{"formula": "diamond cubic Si", "sg": "Fd-3m", "case": "N on Si's site next to a vacancy of Si, net spin 1 μB at charge 0 and 0 μB at charge -1", "xc": "r²SCAN", "remark": "the spin is unsure; such barriers missed their lab check, and real ones can be far lower", "Eb,n (classical, CC diagram, q = 0 before capture) [eV]": 0.00, "Marcus barrier for electron capture in charge state 0 [eV]": 0.00}
{"formula": "InGaZnO4", "sg": "P2/m", "case": "Se on O's site, with its cations ordered, on the O site with 1 Ga + 3 In neighbours at a mean 2.15 Å, net spin 1 μB at charge +1 and 0 μB at charge 0, in a metastable form at charge +1", "xc": "DD-r²SCAN", "remark": "one charge is never the lowest (negative U); such barriers missed their lab check, and real ones can be far lower", "Eb,n (classical, CC diagram, q = +1 before capture) [eV]": 0.58, "Marcus barrier for electron capture in charge state +1 [eV]": 0.97, "hole capture barrier from Marcus theory (initial charge state 0) [eV]": 0.05}
{"formula": "monoclinic zirconia", "case": "Hg_Zr center, total magnetic moment 0 μB for q = +2 and 1 μB for q = +1", "xc": "r²SCAN", "remark": "the host also self-traps holes; such barriers missed their lab check, and real ones can be far lower", "classical barrier for hole capture at charge state +1 (configuration-coordinate diagram) [eV]": 0.14, "hole capture barrier from Marcus theory (initial charge state +1) [eV]": 0.14}
{"formula": "4H-silicon carbide", "sg": "#186", "case": "Agᵢ center, μ_tot(q = 0) = 1 μB, μ_tot(q = -1) = 0 μB, q = 0 in a metastable atomic configuration", "xc": "HSE", "remark": "one charge is never the lowest (negative U); such barriers missed their lab check, and real ones can be far lower", "Eb,n (classical, CC diagram, q = 0 before capture) [eV]": 0.36, "Marcus barrier for electron capture in charge state 0 [eV]": 0.25, "hole capture barrier from Marcus theory (initial charge state -1) [eV]": 1.67}
{"formula": "indium phosphide (InP)", "case": "Au_In center, total magnetic moment 1 μB for q = -1 and 0 μB for q = -2", "xc": "r²SCAN", "remark": "from an extrapolated curve; such barriers missed their lab check, and real ones can be far lower", "classical barrier for hole capture at charge state -2 (configuration-coordinate diagram) [eV]": 0.79}
{"formula": "beta-Si3N4", "sg": "P63/m", "case": "As on N's site, on the N site with 3 Si neighbours at a mean 1.74 Å, net spin 1 μB at charge +1 and 0 μB at charge 0, in a metastable form at charge +1", "xc": "HSE", "remark": "one charge is never the lowest (negative U); such barriers missed their lab check, and real ones can be far lower", "classical barrier for hole capture at charge state 0 (configuration-coordinate diagram) [eV]": 0.01, "hole capture barrier from Marcus theory (initial charge state 0) [eV]": 0.02}
{"formula": "gallium nitride (GaN)", "case": "Gaᵢ center, total magnetic moment 0 μB for q = +3 and 1 μB for q = +2", "xc": "HISS", "remark": "from an extrapolated curve; such barriers missed their lab check, and real ones can be far lower", "Eb,n (classical, CC diagram, q = +3 before capture) [eV]": 0.17}
{"formula": "monoclinic hafnium oxide", "sg": "#14", "case": "Co_Hf center, μ_tot(q = +1) = 2 μB, μ_tot(q = 0) = 3 μB, q = 0 in a metastable atomic configuration", "xc": "HSE", "remark": "the same atoms are lower as another defect; the spin is unsure; a lower electronic state was found; the host also self-traps holes; such barriers missed their lab check, and real ones can be far lower", "classical barrier for hole capture at charge state 0 (configuration-coordinate diagram) [eV]": 0.02, "hole capture barrier from Marcus theory (initial charge state 0) [eV]": 0.03}
{"formula": "low quartz (silica)", "case": "Au_Si center, μ_tot(q = -2) = 1 μB, μ_tot(q = -3) = 0 μB, q = -2 in a metastable atomic configuration", "xc": "r²SCAN", "remark": "an unsure charge correction; such barriers missed their lab check, and real ones can be far lower", "Eb,n (classical, CC diagram, q = -2 before capture) [eV]": 0.03, "Marcus barrier for electron capture in charge state -2 [eV]": 0.02}
{"formula": "germanium (Ge)", "case": "Cu_Ge center, total magnetic moment 1 μB for q = -2 and 0 μB for q = -3", "xc": "HSE", "remark": "from an extrapolated curve; such barriers missed their lab check, and real ones can be far lower", "classical barrier for hole capture at charge state -3 (configuration-coordinate diagram) [eV]": 1.28}
{"formula": "aluminum nitride (AlN)", "case": "Ge_N center, total magnetic moment 1 μB for q = +4 and 2 μB for q = +3", "xc": "HISS", "remark": "one charge is never the lowest (negative U); an unsure charge correction; from an extrapolated curve; such barriers missed their lab check, and real ones can be far lower", "classical barrier for hole capture at charge state +3 (configuration-coordinate diagram) [eV]": 0.00}
{"formula": "beta-gallium oxide", "sg": "#12", "case": "W_Ga center, 6-fold O-coordinated Ga site, mean distance 2.00 Å, total magnetic moment 2 μB for q = +1 and 3 μB for q = 0", "xc": "HISS", "remark": "the carrier changes its orbital on the way; such barriers missed their lab check, and real ones can be far lower", "Eb,n (classical, CC diagram, q = +1 before capture) [eV]": 0.02, "Marcus barrier for electron capture in charge state +1 [eV]": 0.02}
{"formula": "zincblende Si₀.₅Ge₀.₅", "sg": "#216", "case": "Tc_Si center, ordered-alloy cell, N↑ − N↓ equivalent to 1 μB with defect charge 0 and 0 μB with defect charge -1", "xc": "r²SCAN", "remark": "from an extrapolated curve; such barriers missed their lab check, and real ones can be far lower", "classical barrier for hole capture at charge state -1 (configuration-coordinate diagram) [eV]": 0.18}